Computed values

compound	symmetry	system	theory	calculated band gap [eV]
BaCr2O5	Pmmn	-	hybrid DFT (HSE06)	2.8
MgV5O12	C2	+2% uniaxial strain along [100], other dimensions held	DFT-PBEsol	0.0
cubic Cu9In4	P-43m	at 10 GPa	MN12-SX	0.0
hexagonal RbBaAs	P-62m	-	hybrid DFT (HSE06)	0.9